HSE06 run on galena (lead sulphide), Te substitutional on S (Te_S) finished: distance from the Te atom to its nearest neighbour, Pb (charge 0) = 3.10 Å, displacement of the Te atom from the lattice site (charge 0) = 0.01 Å